First-principles data

crystal	space group	theory	result
AlSiS3	No. 162	DFT (LDA)	C33 30.93 GPa; C44 3.95 GPa; νH 0.271
LiBa2CuSb2	No. 187	DFT-PBEsol	C33 58.21 GPa; C44 29.49 GPa; νH 0.217; aggregate compressional wave velocity VP 3.774 km/s; transverse elastic wave velocity in the polycrystal 2.269 km/s; Debye characteristic temperature from elastic data 242.7 K
ZnZr3N4	I4/mmm	DFT-PBEsol	C33 438.3 GPa; C44 130.6 GPa; νH 0.247; aggregate compressional wave velocity VP 7.915 km/s; transverse elastic wave velocity in the polycrystal 4.590 km/s; Debye characteristic temperature from elastic data 672.5 K
Hf2Zr2CN3	No. 164	DFT-PBEsol	C33 563.0 GPa; C44 129.5 GPa; νH 0.240; aggregate compressional wave velocity VP 6.769 km/s; transverse elastic wave velocity in the polycrystal 3.957 km/s; Debye characteristic temperature from elastic data 573.5 K
Zr8Co2NiPt	No. 89	DFT-PBEsol	C33 183.5 GPa; C44 29.61 GPa; νH 0.400; aggregate compressional wave velocity VP 4.560 km/s; transverse elastic wave velocity in the polycrystal 1.866 km/s; Debye characteristic temperature from elastic data 239.2 K
Ba2RuRhPb2	No. 115	BEEF-vdW	C33 36.44 GPa; C44 8.68 GPa; νH 0.279; aggregate compressional wave velocity VP 2.589 km/s; transverse elastic wave velocity in the polycrystal 1.433 km/s; Debye characteristic temperature from elastic data 151.4 K
Ca2Ag3Au	No. 166	DFT-PBEsol	C33 109.1 GPa; C44 18.02 GPa; νH 0.368; aggregate compressional wave velocity VP 3.565 km/s; transverse elastic wave velocity in the polycrystal 1.630 km/s; Debye characteristic temperature from elastic data 198.1 K
SrCu4P2	No. 166	DFT-HSE06	C33 151.7 GPa; C44 32.24 GPa; νH 0.309; aggregate compressional wave velocity VP 4.853 km/s; transverse elastic wave velocity in the polycrystal 2.553 km/s; Debye characteristic temperature from elastic data 337.6 K
ordered Na0.5Rb0.5SrCl3	No. 146	DFT-PBEsol	C33 26.52 GPa; C44 9.69 GPa; νH 0.344; aggregate compressional wave velocity VP 3.480 km/s; transverse elastic wave velocity in the polycrystal 1.697 km/s; Debye characteristic temperature from elastic data 180.0 K
BaCdSe2	No. 194	SG4	C33 85.87 GPa; C44 20.15 GPa; νH 0.343; aggregate compressional wave velocity VP 3.517 km/s; transverse elastic wave velocity in the polycrystal 1.718 km/s; Debye characteristic temperature from elastic data 189.9 K
La2Rh3Al	No. 166	DFT-PBEsol	C33 241.7 GPa; C44 24.42 GPa; ħω_p (directional average) 3.517 eV; ωp (basal plane) 3.331 eV; ωp ∥ c 3.861 eV; ρ0λ averaged over transport directions 19.35 10⁻¹⁶ Ω m²
PtNi2Ge3	No. 123	HSEsol	C33 203.5 GPa; C44 7.50 GPa; νH 0.468; aggregate compressional wave velocity VP 4.026 km/s; transverse elastic wave velocity in the polycrystal 0.987 km/s; Debye characteristic temperature from elastic data 141.9 K